Computed values

Task: estimate the r2SCAN result for hexagonal UPdIn (space group P-62m).
Answer: mean U Bader volume 22.9 Å3, mean Pd Bader volume 22.8 Å3 and mean In Bader volume 21.8 Å3